DFT results

We ran r2SCAN on orthorhombic Y<sub>2</sub>Rh<sub>3</sub>Ga<sub>9</sub> (Cmcm) and found that its ρ<sub>calc</sub> is 8.03 g/cc, its E<sub>hull</sub> (compound itself excluded from the hull) is -54 meV per atom, its E<sub>coh</sub> is 4.35 eV atom⁻¹ and its density of states at the Fermi energy is 0.27 per eV per atom.

We ran rev-vdW-DF2 on monoclinic TeSe<sub>5</sub> (C2) and found that its ρ<sub>calc</sub> is 5.46 g/cc and its E<sub>hull</sub> (compound itself excluded from the hull) is 3 meV per atom.